Relaxed structures from a DFT study of a free-standing (010) film of 6 cation layers cut from polar orthorhombic (Pca21) HfO2; polar axis c, 2×1 cell, bare, doped with 2 Al for Hf and 1 O vacancy per 53 Å² cell

They can include metastable forms, forms that only their symmetry keeps from distorting, and reference structures, such as a clean host or a free molecule. Many lattices were held, and may come from another functional. Learned potentials proposed many of the starting structures, and made any amorphous part.

A film (2 Al, 22 Hf and 47 O atoms), relaxed in r2SCAN+rVV10:
71
Lattice="10.0762 0 0 0 5.2247 0 0 0 28.8" pbc="T T F"
O 9.617 3.348 6.996
O 2.394 3.323 7.067
O 7.386 1.144 7.213
O 4.58 1.007 7.414
Hf 0.904 4.282 7.996
Hf 8.651 2.2 8.257
Hf 3.638 2.475 8.301
Hf 6.144 0.288 8.45
O 9.848 0.593 8.84
O 4.946 3.864 9.17
O 7.512 3.883 9.153
O 2.382 4.07 9.498
O 2.459 1.421 9.6
O 10.062 3.233 9.561
O 7.498 1.244 9.855
O 5.009 1.368 9.872
Hf 8.855 4.912 10.57
Hf 3.683 5.158 10.622
Hf 6.25 2.828 10.667
Hf 1.517 2.718 10.875
O 8.048 3.314 11.629
O 0.574 4.568 11.624
O 5.557 4.578 11.595
O 3.182 3.465 11.792
O 8.148 0.628 12.338
O 2.921 0.904 12.253
O 0.437 1.893 12.333
O 5.647 1.968 12.45
Hf 6.321 0.145 13.293
Hf 8.758 2.398 13.308
Hf 1.203 0.181 13.361
Hf 3.824 2.459 13.44
O 10.051 3.83 14.27
O 2.516 4.045 14.342
O 7.54 3.969 14.307
O 5.041 3.848 14.405
O 5.024 1.168 14.724
O 10.042 1.229 14.693
O 7.544 1.324 14.697
O 2.503 1.423 14.733
Hf 6.366 2.733 15.648
Hf 1.19 2.815 15.681
Hf 8.816 5.024 15.705
Hf 3.721 5.072 15.742
O 8.14 3.236 16.62
O 0.555 4.583 16.625
O 2.877 3.414 16.784
O 5.339 4.211 16.922
O 5.71 1.679 17.253
O 0.471 1.878 17.314
O 8.06 0.599 17.416
O 3.054 0.809 17.412
Hf 4.112 2.577 18.146
Hf 1.257 0.294 18.353
Hf 8.822 2.274 18.408
Hf 6.294 5.221 18.487
O 0.195 3.792 19.133
O 7.691 3.769 19.214
O 4.842 1.059 19.432
O 5.147 3.71 19.512
O 9.941 1.052 19.688
O 2.53 2.241 19.748
O 7.41 1.177 19.965
O 2.436 4.912 20.13
Al 1.43 3.47 20.423
Al 3.531 1.003 20.614
Hf 8.85 4.684 20.662
Hf 6.13 2.563 20.851
O 0.247 3.826 21.645
O 7.316 3.864 21.731
O 4.565 1.78 21.804

A film (2 Al, 22 Hf and 47 O atoms), relaxed in r2SCAN+rVV10:
71
Lattice="10.0762 0 0 0 5.2247 0 0 0 29" pbc="T T F"
O 9.702 3.325 7.016
O 2.477 3.333 7.083
O 7.471 1.123 7.228
O 4.661 1.006 7.417
Hf 0.979 4.271 8.017
Hf 8.727 2.186 8.277
Hf 3.712 2.464 8.312
Hf 6.217 0.277 8.46
O 9.921 0.579 8.864
O 5.017 3.855 9.174
O 7.587 3.867 9.169
O 2.45 4.058 9.521
O 2.527 1.411 9.609
O 0.058 3.219 9.586
O 7.568 1.23 9.871
O 5.077 1.36 9.874
Hf 8.927 4.896 10.587
Hf 3.755 5.149 10.633
Hf 6.32 2.816 10.675
Hf 1.593 2.704 10.897
O 5.634 4.571 11.592
O 8.113 3.306 11.658
O 0.64 4.559 11.652
O 3.265 3.452 11.796
O 2.981 0.891 12.261
O 8.241 0.627 12.351
O 0.522 1.905 12.385
O 5.711 1.951 12.444
Hf 6.407 0.135 13.288
Hf 8.835 2.401 13.339
Hf 1.261 0.181 13.389
Hf 3.893 2.442 13.445
O 0.052 3.833 14.335
O 2.571 4.032 14.336
O 7.611 3.97 14.327
O 5.121 3.824 14.397
O 5.102 1.151 14.712
O 7.611 1.319 14.68
O 2.561 1.421 14.741
O 0.038 1.215 14.766
Hf 6.451 2.714 15.664
Hf 1.242 2.81 15.727
Hf 3.807 5.051 15.695
Hf 8.859 5.01 15.759
O 8.244 3.178 16.6
O 2.93 3.418 16.759
O 0.566 4.555 16.805
O 5.39 4.199 16.914
O 5.718 1.688 17.254
O 8.005 0.603 17.367
O 3.174 0.789 17.35
O 0.534 1.946 17.427
Hf 4.15 2.602 18.146
Hf 1.422 0.363 18.37
Hf 6.211 0.053 18.488
Hf 8.819 2.207 18.459
O 7.585 3.783 19.031
O 2.457 2.144 19.391
O 9.83 0.642 19.509
O 4.829 1.181 19.538
O 5.087 3.793 19.567
O 7.455 1.18 19.88
O 9.928 3.356 19.941
Al 8.646 4.682 20.237
O 2.279 4.782 20.182
Al 1.499 3.207 20.506
Hf 6.348 2.697 20.782
Hf 3.404 1.143 21.061
O 7.615 3.995 21.529
O 2.087 2.318 21.865
O 5.005 1.892 21.984

A film (2 Al, 22 Hf and 47 O atoms), relaxed in r2SCAN+rVV10:
71
Lattice="10.0762 0 0 0 5.2247 0 0 0 28.8" pbc="T T F"
O 9.653 3.343 6.996
O 2.432 3.336 7.064
O 7.424 1.139 7.214
O 4.618 1.016 7.409
Hf 0.936 4.285 7.995
Hf 8.683 2.202 8.259
Hf 3.67 2.479 8.299
Hf 6.176 0.293 8.451
O 9.877 0.593 8.842
O 4.976 3.87 9.167
O 7.543 3.884 9.156
O 2.41 4.072 9.497
O 2.488 1.421 9.592
O 0.016 3.234 9.561
O 7.528 1.247 9.859
O 5.038 1.375 9.868
Hf 8.883 4.913 10.57
Hf 3.716 5.158 10.617
Hf 6.276 2.834 10.669
Hf 1.549 2.717 10.872
O 8.074 3.32 11.637
O 0.605 4.573 11.615
O 5.599 4.59 11.589
O 3.233 3.452 11.768
O 2.948 0.898 12.249
O 8.186 0.635 12.348
O 0.469 1.909 12.344
O 5.672 1.969 12.45
Hf 6.358 0.16 13.294
Hf 8.781 2.412 13.319
Hf 1.219 0.182 13.355
Hf 3.841 2.452 13.435
O 10.068 3.848 14.275
O 2.526 4.017 14.289
O 7.559 3.987 14.325
O 5.068 3.86 14.361
O 10.069 1.24 14.701
O 7.571 1.342 14.708
O 2.522 1.385 14.728
O 5.061 1.205 14.754
Hf 1.209 2.811 15.66
Hf 6.379 2.771 15.659
Hf 3.765 5.054 15.687
Hf 8.849 5.05 15.729
O 8.221 3.231 16.574
O 3.007 3.296 16.633
O 0.638 4.578 16.642
O 5.48 4.331 16.825
O 0.497 1.886 17.324
O 8.089 0.616 17.437
O 5.715 1.78 17.368
O 3.203 0.613 17.455
Hf 4.037 2.593 18.169
Hf 1.286 0.31 18.404
Hf 8.823 2.348 18.355
Hf 6.18 0.111 18.508
O 7.539 3.818 19.058
O 10.056 3.957 19.188
O 2.422 2.022 19.267
O 5.079 3.806 19.438
O 7.436 1.355 19.833
O 4.901 1.292 19.891
O 10.06 1.323 19.863
O 2.384 4.715 20.085
Al 6.39 2.835 20.262
Al 3.26 0.969 20.563
Hf 8.678 4.837 20.605
Hf 1.262 3.053 20.772
O 7.163 3.858 21.459
O 2.515 1.926 21.794
O 10.015 4.072 21.804

A film (2 Al, 22 Hf and 47 O atoms), relaxed in r2SCAN+rVV10:
71
Lattice="10.0762 0 0 0 5.2247 0 0 0 28.8" pbc="T T F"
O 9.656 3.318 7.003
O 2.433 3.31 7.066
O 7.428 1.116 7.219
O 4.622 0.985 7.408
Hf 0.94 4.258 8.002
Hf 8.686 2.178 8.266
Hf 3.671 2.447 8.297
Hf 6.181 0.266 8.452
O 9.878 0.567 8.848
O 4.98 3.84 9.168
O 7.545 3.858 9.161
O 2.413 4.037 9.499
O 2.489 1.387 9.586
O 0.018 3.206 9.568
O 7.531 1.222 9.868
O 5.04 1.345 9.865
Hf 8.889 4.89 10.575
Hf 3.722 5.123 10.614
Hf 6.273 2.809 10.671
Hf 1.556 2.682 10.876
O 8.065 3.304 11.646
O 0.61 4.545 11.616
O 5.602 4.559 11.602
O 3.242 3.415 11.766
O 2.944 0.862 12.233
O 8.199 0.615 12.362
O 0.47 1.886 12.352
O 5.662 1.922 12.439
Hf 6.38 0.145 13.299
Hf 8.779 2.421 13.328
Hf 1.22 0.164 13.358
Hf 3.853 2.4 13.426
O 10.073 3.844 14.278
O 2.541 3.968 14.28
O 5.103 3.787 14.361
O 7.559 3.988 14.356
O 10.073 1.245 14.715
O 2.527 1.335 14.691
O 7.562 1.383 14.693
O 5.073 1.185 14.793
Hf 3.834 4.95 15.637
Hf 1.238 2.781 15.651
Hf 8.816 5.085 15.701
Hf 6.36 2.771 15.783
O 3.117 3.2 16.619
O 8.194 3.301 16.596
O 0.618 4.551 16.619
O 5.649 4.481 16.751
O 3.067 0.549 17.289
O 7.96 0.785 17.329
O 0.518 1.899 17.341
O 5.536 1.87 17.678
Al 3.777 2.096 17.778
Al 6.346 0.188 18.177
Hf 1.296 0.248 18.341
Hf 8.782 2.472 18.347
O 7.559 4.129 18.997
O 10.038 3.999 19.103
O 2.847 1.989 19.276
O 5.181 4.896 19.588
O 0.09 1.37 19.779
O 7.565 1.643 19.84
O 2.336 4.592 19.971
Hf 6.249 3.281 20.411
Hf 8.774 5.084 20.5
Hf 3.608 0.853 20.742
Hf 1.225 3.007 20.657
O 4.997 2.094 21.31
O 7.294 4.34 21.608
O 10.062 4.116 21.663
O 2.213 1.737 21.797

A film (2 Al, 22 Hf and 47 O atoms), relaxed in r2SCAN+rVV10:
71
Lattice="10.0762 0 0 0 5.2247 0 0 0 28.9" pbc="T T F"
O 10.061 3.355 6.999
O 2.87 3.387 7.196
O 7.663 1.175 7.307
O 4.931 1.045 7.594
Hf 1.328 4.279 8.036
Hf 8.986 2.256 8.225
Hf 3.983 2.47 8.517
Hf 6.469 0.352 8.635
O 0.167 0.646 8.734
O 7.831 3.915 9.154
O 5.248 3.933 9.349
O 0.29 3.293 9.569
O 2.737 1.334 9.662
O 2.679 3.948 9.7
O 7.936 1.316 9.921
O 5.319 1.41 10.138
Hf 9.38 5.003 10.472
Hf 6.648 2.956 10.74
Hf 3.916 5.079 10.861
Hf 1.748 2.589 11.011
O 8.296 3.833 11.706
O 0.838 4.361 11.733
O 5.712 4.507 11.838
O 10.068 1.552 11.918
O 3.342 3.381 12.059
O 2.794 1.002 12.224
O 6.959 1.692 12.334
Al 6.341 0.232 13.262
Hf 8.628 2.522 13.275
Hf 1.143 0.279 13.403
Al 3.683 2.288 13.492
O 4.89 0.96 14.083
O 9.831 3.949 14.217
O 7.228 4.09 14.171
O 4.606 3.469 14.492
O 2.24 4.298 14.492
O 7.442 1.305 14.631
O 9.907 1.377 14.578
O 2.404 1.655 14.61
Hf 6.163 2.688 15.466
Hf 3.718 5.092 15.632
Hf 1.054 2.937 15.66
Hf 8.613 5.085 15.654
O 7.909 3.315 16.501
O 0.294 4.658 16.617
O 5.238 1.435 16.797
O 2.659 3.516 16.794
O 5.225 4.078 16.842
O 2.823 0.775 17.234
O 7.805 0.72 17.333
O 0.277 1.953 17.282
Hf 3.887 2.533 17.982
Hf 6.035 0.032 18.321
Hf 1.132 0.338 18.329
Hf 8.611 2.415 18.283
O 7.362 3.861 19.081
O 9.841 3.997 19.09
O 4.78 1.202 19.346
O 2.368 2.03 19.343
O 4.806 3.813 19.392
O 7.315 1.357 19.782
O 9.879 1.366 19.765
O 2.129 4.664 20.049
Hf 8.526 4.946 20.509
Hf 6.017 2.752 20.648
Hf 0.964 3.047 20.653
Hf 3.278 0.956 20.872
O 6.993 4.184 21.554
O 9.809 4.126 21.723
O 4.801 1.813 21.838
O 1.943 1.892 21.901

A film (2 Al, 22 Hf and 47 O atoms), relaxed in r2SCAN+rVV10:
71
Lattice="10.0762 0 0 0 5.2247 0 0 0 28.9" pbc="T T F"
O 9.995 3.285 6.978
O 2.817 3.36 7.127
O 7.644 1.099 7.305
O 4.92 1.024 7.583
Hf 1.264 4.245 7.983
Hf 8.936 2.207 8.235
Hf 3.945 2.465 8.449
Hf 6.448 0.303 8.637
O 0.126 0.6 8.746
O 7.763 3.844 9.152
O 5.191 3.908 9.339
O 0.232 3.257 9.545
O 2.721 1.299 9.578
O 2.596 3.928 9.608
O 7.89 1.253 9.943
O 5.29 1.373 10.131
Hf 9.367 4.957 10.515
Hf 3.873 5.063 10.747
Hf 6.613 2.902 10.753
Hf 1.673 2.508 10.924
O 8.256 3.767 11.713
O 0.025 1.369 11.829
O 3.361 3.341 11.836
O 0.807 4.188 11.781
O 5.671 4.456 11.841
O 2.707 0.946 12.165
O 6.888 1.682 12.426
Al 6.267 0.197 13.26
Hf 1.085 0.212 13.37
Hf 8.434 2.655 13.464
Hf 3.681 2.411 13.591
O 4.773 0.713 14.075
O 7.352 4.333 14.209
O 9.87 3.998 14.276
O 2.42 4.054 14.278
O 9.838 1.429 14.493
O 2.311 1.429 14.744
O 4.958 3.342 14.73
O 7.331 1.627 14.896
Hf 8.619 0.057 15.707
Hf 1.033 2.979 15.68
Hf 3.758 5.017 15.673
Al 6.346 2.885 15.839
O 7.941 3.493 16.587
O 0.429 4.769 16.574
O 2.749 3.46 16.693
O 5.306 4.258 16.908
O 5.517 1.715 16.967
O 3.013 0.766 17.311
O 0.326 2.037 17.288
O 7.968 0.824 17.463
Hf 4.023 2.658 18.026
Hf 8.669 2.567 18.349
Hf 6.12 0.203 18.367
Hf 1.227 0.461 18.358
O 9.936 4.144 19.087
O 7.438 4.012 19.161
O 2.438 2.146 19.34
O 4.854 1.345 19.42
O 4.879 3.955 19.445
O 9.966 1.508 19.793
O 7.396 1.532 19.863
O 2.207 4.795 20.077
Hf 8.596 5.099 20.548
Hf 6.089 2.921 20.722
Hf 1.043 3.177 20.667
Hf 3.36 1.089 20.905
O 7.063 4.366 21.617
O 9.875 4.239 21.736
O 2.022 2.038 21.922
O 4.86 1.968 21.893

A film (2 Al, 22 Hf and 47 O atoms), relaxed in r2SCAN+rVV10:
71
Lattice="10.0762 0 0 0 5.2247 0 0 0 28.9" pbc="T T F"
O 9.549 3.346 6.987
O 2.32 3.382 7.023
O 7.327 1.145 7.184
O 4.522 1.035 7.316
Hf 0.826 4.289 7.993
Hf 8.571 2.209 8.245
Hf 3.555 2.475 8.227
Hf 6.052 0.306 8.392
O 9.751 0.59 8.836
O 4.853 3.881 9.104
O 7.433 3.894 9.139
O 2.36 1.4 9.497
O 2.295 4.036 9.479
O 9.966 3.218 9.556
O 7.405 1.263 9.846
O 4.904 1.384 9.77
Hf 8.755 4.92 10.537
Hf 6.122 2.854 10.617
Hf 3.602 5.157 10.571
Hf 1.452 2.667 10.844
O 0.461 4.544 11.569
O 5.448 4.593 11.567
O 7.858 3.399 11.707
O 3.074 3.484 11.757
O 2.732 0.923 12.126
O 8.125 0.666 12.34
O 5.468 1.914 12.279
O 0.357 1.896 12.351
Hf 1.056 0.165 13.294
Hf 6.321 0.21 13.26
Hf 3.742 2.389 13.344
Hf 8.68 2.478 13.295
O 9.982 3.872 14.194
O 2.401 3.954 14.333
O 4.818 0.982 14.436
O 7.191 1.808 14.439
O 4.985 3.674 14.356
O 9.836 1.143 14.738
O 2.348 1.358 14.664
O 7.447 4.328 14.793
Al 6.291 3.011 15.428
Hf 3.706 5.034 15.55
Hf 1.092 2.758 15.594
Al 8.877 5.057 15.626
O 9.532 3.624 16.553
O 5.368 4.321 16.716
O 5.914 1.94 16.862
O 2.566 3.757 16.987
O 8.277 0.798 17.059
O 3.403 0.965 17.191
O 0.789 1.488 17.198
Hf 4.319 2.736 17.912
Hf 6.489 0.238 18.06
Hf 9.217 2.359 18.156
Hf 1.864 0.316 18.442
O 7.887 3.901 18.767
O 0.425 3.994 18.985
O 5.248 1.37 19.217
O 2.858 2.024 19.348
O 5.305 3.983 19.272
O 7.822 1.381 19.558
O 0.324 1.397 19.747
O 2.73 4.67 20.174
Hf 9.038 4.96 20.271
Hf 6.553 2.839 20.402
Hf 1.479 3.057 20.684
Hf 3.897 1.033 20.877
O 7.505 4.267 21.316
O 0.158 4.142 21.601
O 5.442 1.918 21.722
O 2.553 1.959 21.913

A film (2 Al, 22 Hf and 47 O atoms), relaxed in r2SCAN+rVV10:
71
Lattice="10.0762 0 0 0 5.2247 0 0 0 28.7" pbc="T T F"
O 0.043 3.312 6.999
O 2.93 3.39 7.16
O 7.735 1.154 7.281
O 4.987 1.021 7.55
Hf 1.383 4.246 8.034
Hf 9.05 2.223 8.231
Hf 4.032 2.446 8.47
Hf 6.531 0.334 8.59
O 0.21 0.598 8.736
O 7.89 3.891 9.148
O 5.31 3.91 9.297
O 2.781 1.309 9.61
O 0.348 3.24 9.579
O 2.713 3.9 9.669
O 7.974 1.286 9.913
O 5.38 1.398 10.075
Hf 9.427 4.959 10.464
Hf 6.683 2.947 10.713
Hf 3.994 5.067 10.759
Hf 1.823 2.545 11.034
O 8.341 3.788 11.704
O 0.9 4.287 11.734
O 5.778 4.535 11.817
O 10.033 1.439 11.896
O 3.532 3.313 11.9
O 2.892 0.854 12.143
O 6.944 1.715 12.336
Hf 8.669 2.462 13.236
Hf 1.19 0.274 13.343
Al 6.339 0.254 13.251
Al 3.709 2.39 13.404
O 1.992 2.205 13.835
O 4.867 1.091 14.091
O 9.822 3.911 14.177
O 7.187 4.069 14.183
O 4.547 3.575 14.532
O 7.426 1.257 14.613
O 9.901 1.301 14.623
O 2.202 4.646 14.825
Hf 6.158 2.671 15.432
Hf 1.061 2.826 15.595
Hf 8.621 5.007 15.61
Hf 3.891 5.208 15.729
O 2.822 1.883 16.292
O 7.899 3.215 16.482
O 0.254 4.455 16.627
O 5.229 1.363 16.786
O 5.296 4.013 16.911
O 0.286 1.797 17.246
O 7.826 0.63 17.32
O 2.827 4.496 17.421
Hf 3.792 2.716 17.865
Hf 8.634 2.33 18.247
Hf 1.087 0.121 18.31
Hf 6.104 0.111 18.389
O 2.389 1.745 19.044
O 7.353 3.786 19.096
O 9.856 3.856 19.085
O 4.88 1.588 19.181
O 4.823 4.209 19.685
O 9.897 1.212 19.76
O 7.336 1.269 19.786
O 2.127 4.46 20.023
Hf 8.602 4.808 20.55
Hf 3.519 0.708 20.585
Hf 1.053 2.82 20.61
Hf 6.051 2.772 20.661
O 7.126 4.067 21.644
O 4.968 1.533 21.701
O 2.196 1.663 21.67
O 9.882 3.86 21.688
